Ag6SiSO8 [I41/amd], Nb replacing Ag (5-fold site), 1/12 substitution; LDA (remark: doubtful: it includes the strain energy of another functional's geometry); energy of substitution: -2.03 eV
HfH2Se2 [C2/m]; HSE06; a-axis length: 6.534 angstrom; cell parameter along the b axis: 3.774 angstrom; unit cell dimension c: 10.26 angstrom; density: 4.445 g/cm^3; average nearest-neighbor distance ⟨d_NN⟩: 1.905 angstrom; β (conventional cell): 88.51 degrees
Ta2PTe7I2 [P1], near configuration; LDA (remark: doubtful: it includes the strain energy of another functional's geometry); energy change ΔE on forming the pair from isolated defects: -0.311 eV
ScTaAl4 [F-43m], neutral Sc vacancy, 24-atom cell; OFR2; mean density of states in a window of roughly ±0.4 eV centred on E_F: 0.420 states/eV per atom
Sc-Ta-Co-Bi compound ScTaCo2Bi2 [Pmn21]; SevenNet-0 (machine-learned potential); ΔH_f: -0.22 eV/atom
Mg7TiH16 (magnesium titanium hydride) [Fm-3m], neutral Ti-on-Mg antisite defect (site 2 of 2), 24-atom host supercell, chemical potentials taken from the elemental phases; PBEsol; formation enthalpy: -1.60 eV
RhNi2Te6 (rhodium nickel telluride) [P-31m], (10-10) facet, 5.8 Å thin film; vdW-DF3-opt1; computed band-gap energy: 0.00 eV
KGdTe2 [R-3m], neutral H interstitial, 28-atom cell; r2SCAN (remark: doubtful: the run may have ended in a false, metastable or unconverged electronic or spin state); cell spin magnetic moment: 50 μ_B
Hf-Pd-In compound HfPd4In3 [I4/mmm], (100) facet, 6.9 Å thin film; HSE06; computed band-gap energy: 0.00 eV
orthorhombic AgCNS [Pnnm], Sn substituting for Ag, 1 in 8; HSE06 (remark: doubtful: it includes the strain energy of another functional's geometry); energy of substitution: 1.68 eV
Fe6SiGe2 (10-10) [P-62m], 16.7 Å thin film; r2SCAN; surface energy γ: 1.69 J m-2
Hf3N (hafnium nitride) [P6322], neutral Ne interstitial defect, 24-atom host supercell; revTPSS (remark: doubtful: the average over energy may be far from the value at the Fermi level itself, and can even change the other way); mean density of states in a window of roughly ±0.4 eV centred on E_F: 0.488 states/eV per atom
Ge6Si5C [Pm], Al replacing Si (site 2 of 5), 1/10 substitution; PBEsol; mean density of states in a window of roughly ±0.4 eV centred on E_F: 0.154 states/eV per atom
Au2Ag5Al [Pbam], neutral Al-on-Ag antisite (site 1 of 3), 32-atom cell; r2SCAN; average outward displacement of the defect's nearest neighbors: -0.028 angstrom; max. displacement of host atoms: 0.094 angstrom
Nb6AlGaC2 (niobium aluminum gallium carbide) [Amm2]; PBEsol; mean density of states in a window of roughly ±0.4 eV centred on E_F: 0.452 states/eV per atom; ΔE_mix vs. Cmcm Nb3GaC and Cmcm Nb3AlC: -0.008 meV atom⁻¹
NaLiZnSe2 [C2/m], (010) surface, 4.0 Å film; PBEsol; surface energy γ: 0.43 J m-2
Cu3SbTe4 (100) [I-42m], 9.0 Å thin film; PET-OMat-S (machine-learned potential); surface energy γ: 0.42 J m-2
scheelite-type zirconium silicate, As replacing O, 1/16 substitution; HSE06; a-axis length: 4.847 angstrom; unit cell dimension c: 10.76 angstrom; average distance from the impurity site to its closest neighbour: 2.244 angstrom; relative variation of the volume per atom: 7.701 %
Mo-Ir compound MoIr3 [P63/mmc], La replacing Mo, 1/6 substitution; LDA (remark: doubtful: it includes the strain energy of another functional's geometry); energy of substitution: 1.74 eV
orthorhombic bismuth metasilicate [Cmc21]; HSE06; computed largest energy gap near the Fermi level: 4.022 eV; computed highest occupied to lowest unoccupied eigenvalue gap: 4.022 eV
Fe-Co-Ni compound FeCo4Ni8 [C2/m], (100) facet, 11.7 Å thin film; EAM (force field); surface energy γ: 2.19 J m-2
B1 niobium carbide, Sc replacing Nb, 1/16 substitution; r2SCAN; mean density of states in a window of roughly ±0.4 eV centred on E_F: 0.350 states/eV per atom
Zr-Ga-Al compound ZrGa2Al [I-4m2], (100) facet, 7.7 Å thin film; r²SCAN+SOC; work function Φ: 4.34 eV
Ca2SrBaSb2O [I4mm]; MACE-MPA-0 (machine-learned potential); bulk modulus: 43 GPa
Mg-Sc-Al compound MgSc4Al5 [P4/mmm], (101) facet, 9.3 Å thin film; PET-OMAD-S (machine-learned potential); surface energy γ: 1.44 J m-2
Mo3NbS4Se4 [Pmm2], Te replacing Se (next to 3 Mo), 1/8 substitution; r2SCAN; mean density of states in a window of roughly ±0.4 eV centred on E_F: 0.317 states/eV per atom
Sn4HfS6Se4 [P3m1], neutral Se-site vacancy (site 3 of 4), 45-atom host supercell; r²SCAN+rVV10; computed largest energy gap near the Fermi level: 0.667 eV; computed highest occupied to lowest unoccupied eigenvalue gap: 0.667 eV
1T-platinum diselenide [P-3m1], Ti replacing Pt, 1/9 substitution; r²SCAN+D3(BJ); a-axis length: 3.681 angstrom; unit cell dimension c: 5.550 angstrom; ⟨d⟩ from the doped site to its 6 NNs: 2.569 angstrom; relative variation of the volume per atom: 3.413 %
Ni-Cu compound NiCu3 [I4/mmm], (100) facet, 8.9 Å thin film; r²SCAN+rVV10 (remark: doubtful: it includes the strain energy of another functional's geometry); surface energy γ: 2.31 J m-2
melilite-type CuSr2Si2O7, N replacing O (site 1 of 3), with 3.57% nitrogen; r2SCAN; computed highest occupied to lowest unoccupied eigenvalue gap: 0.321 eV
Ir-Rh compound IrRh2 [I41/amd], (001) facet, 11.4 Å thin film; HSE06 (remark: doubtful: it includes the strain energy of another functional's geometry); surface energy γ: 3.12 J m-2
FeBi2F8 [C2/m], (110) surface, 11.5 Å film; HSE06; average nearest-neighbor distance ⟨d_NN⟩: 2.097 angstrom; film thickness measured between the outermost atomic centers: 11.22 angstrom; shortest nearest-neighbor distance: 2.011 angstrom